zinc-blende GaP (F4̄3m), Si_Ga center by DD-RSH-CAM (remark: not converged with the cell's size; this method missed its lab check) -> transition level above valence band (+1/0) 2.10 eV, transition level below conduction band (+1/0) 0.21 eV; vs measured: GaP (F-43m): defect level below the conduction band = 0.085 eV (for Si, donor); GaP (zincblende, F-43m): defect level below the conduction band = 82.1 meV (for Si, donor)
beta-Ga2O3 (C2/m), Se on O's site, on the 4i site with 3 Ga neighbours at a mean 1.91 Å by G0W0 from r2SCAN + r2SCAN relaxation energies (remark: the host's gap may be too narrow; not converged with the cell's size; not checked against measurements) -> transition level above valence band (+2/0) 1.88 eV
Bi on S's site in free-standing monolayer 2H-MoS2 by r2SCAN+rVV10 (remark: such values missed their lab check) -> transition level above valence band (+1/0) -0.04 eV, transition level below conduction band (+1/0) 1.81 eV, transition level relative to the vacuum level (+1/0) -6.20 eV, transition level above valence band (0/-1) 0.88 eV, transition level below conduction band (0/-1) 0.89 eV, transition level relative to the vacuum level (0/-1) -5.28 eV
4H-SiC, (P_C–P_Si) defect complex, lowest-energy configuration for each charge state by DD-r2SCAN (remark: the pair may not be bound; not checked against measurements) -> transition level above valence band (+2/0) 2.61 eV, pressure coefficient of the transition level's height above the valence band (+2/0) 5 meV/GPa, pressure coefficient of the transition level's depth below the conduction band (+2/0) -2 meV/GPa